| crystal | symmetry | case | functional | remark | net moment [μB per atom] | measured |
|---|---|---|---|---|---|---|
| tetragonal AlSnIr₂Fe₂Ti₂ | No. 115 | - | r2SCAN | - | 0.13 | - |
| cubic double perovskite WNiSr₂O₆ | - | - | MS2 | - | 0.20 | - |
| monoclinic Ni₂Pt₅Co₂Pd | No. 10 | [100] axis strained by +2%, remaining dimensions unchanged | HSE06 | - | 0.93 | - |
| orthorhombic Fe₃Mo₅ | No. 65 | - | r2SCAN | - | 0.81 | - |
| Hf2Ir2Co2ZnIn | P-4m2 | - | LDA | doubtful: it relaxed to a cell whose proportions differ from the given one's by over 8% | 0.00 | - |
| tetragonal GaCoGe | No. 129 | - | BLYP | - | 0.16 | - |
| rhombohedral IrLa₆O₁₂ | No. 148 | (0001) plane strained biaxially by +3%, remaining dimensions unchanged | HSE06 | - | 0.16 | - |
| rhombohedral MnAg₂TeO₆ | No. 146 | - | r2SCAN | - | 0.30 | - |
| MnGe | P6/mmm | spins alternating (0001) planes | HSE12s | - | 0.00 | MnGe (B20, P213): saturation moment per atom = 0.95 μB (in a saturating field, 5 K, approximate; field-induced technical saturation above about 13 T, helimagnet, magnetization curves) |
| Na2FeH4 | Fmmm | spins 120° spiral | PBEsol | - | 0.00 | - |
| orthorhombic Pt₂CuPbO₆ | No. 65 | at the lattice parameters of PbPdPt₂O₆ | PBEsol+SOC | - | 0.05 | - |
| monoclinic NiPd₂Fe₃ | No. 12 | at 9 GPa | r2SCAN | - | 1.69 | - |